Computed values

Compound	Symmetry	System	Theory	Calculated energy band gap [eV]	experimental value
YScSe	P4/nmm	-	HSE03	0.00	-
K2NaLiPbO4	Cm	-	HSE06	2.68	-
Co2Si	P63/mmc	-	SCAN	0.00	Co2Si (Pnma): band gap 0 eV (metallic, no gap)
MnCr2SiSe6	R3	-	PBEsol+DMFT	0.29	-
V5C3P2	R-3m	-	HSE06	0.00	-
C18H4F4N4S4	P-1	P = 1 GPa	r2SCAN+D3(BJ)	1.14	-
Ti3GaN2	P63/mmc	-	HSE06	0.00	-
SrCu3InTe4	Ama2	-	PBE0	2.12	-
CdSr2RhO5	Immm	-0.75% biaxial strain in the (001) plane	HSE06	0.00	-
Zn2HgSe3	P1	-	LDA	0.21	-
CaZrNb2O8	I-4m2	+3% shear strain between [110] and [001]	HSE06	4.84	-
C12H30I4N2	C2/m	P = 6 GPa	HISS+SOC	2.79	-